Calculations on Sn2Sr5P6(010) (No. 55) with r2SCAN+rVV10 yield a specific surface energy of 0.83 J/m2.
With r2SCAN, we obtain for SnAg6Mg(201) (No. 25) a specific surface energy of 0.77 J/m2.
With r2SCAN, we obtain for Nb2Co3Si (P63/mmc) a K0 of 211 GPa.
With phonons alone in r2SCAN, at 300 K, we obtain for Ga3RhYGe (No. 63) (spin-orbit: if heavy) an intrinsic (phonon-limited) resistivity ρ at 300 K of 27.55 uOhm cm and an electron mean free path λ at 300 K (r2SCAN, with any SOC correction) of 7.3 nm.
With PBEsol, we obtain for Bi2Ag2Sr (No. 129) a ΔHf of -0.35 eV/atom.
Calculations on Pd3V (No. 221) with r2SCAN yield a net magnetization of 0.00 μB per atom.
With r2SCAN, we obtain for chalcopyrite CuBSe2 (No. 122) a static dielectric constant ε0 of 9.9.
Calculations on AuRb5I4 (No. 139) with r2SCAN+rVV10 yield a net magnetization of 0.00 μB per atom.
Calculations on TiAlLiO4 (No. 74) with r2SCAN+U+rVV10 yield a density ρ of 3.56 g/cm^3 and a formation energy ΔEcp relative to the most competing phases of 41 meV per atom.
Calculations on Y2BaTe4 (No. 62) with AMSET without the carriers' screening of phonons (r2SCAN's bands fitted to HSE06's, with spin-orbit coupling) yield an AMSET-calculated electron mobility μe at 900 K of 11 cm2/V·s, a (S²σ)_max (n-type, T = 900 K, AMSET) of 4.3 μW/(cm K²), an AMSET-predicted Seebeck coefficient α at 900 K for 10¹⁹ cm⁻³ electron doping of -352 uV/K, a peak n-type ZT at 900 K with an assumed lattice thermal conductivity of 0.31, an AMSET electron mobility along the second-best axis at 900 K of 7 cm2/V·s and a polar optical phonon scattering rate of electrons in the pure crystal at 900 K of 323.0 per ps.
Calculations on Lu4B3C4 (C2/m) with r2SCAN yield a net magnetization of 0.00 μB per atom.
With HSE06, we obtain for TaBa3As3O (No. 62) a calculated direct band gap of 1.68 eV.
With G₀W₀@r2SCAN, we obtain for MgPd6Cu2 (P42/mnm) an inelastic lifetime τ of 2 eV electrons in the G0W0 approximation of 8.1 fs, a G0W0 electron inelastic mean free path at 2 eV of 6.6 nm, a G0W0 electron inelastic mean free path at 5 eV of 2.4 nm, a τh at 2 eV (G₀W₀) of 2.2 fs and an inelastic scattering length of holes at 2 eV in the G0W0 approximation of 0.3 nm.
Calculations on In9Rh4Sc11(130) (No. 65) with r2SCAN+rVV10 yield a work function φ of 3.94 eV.
With r2SCAN+rVV10, we obtain for PbTe2 (No. 140) a net magnetization of 0.00 μB per atom.
With r2SCAN, we obtain for Zn2CuSr2P3 (No. 194) a density ρ of 4.68 g/cm^3, a formation energy ΔEcp relative to the most competing phases of -2 meV per atom and a cohesive energy (E_coh) of 3.46 eV/atom.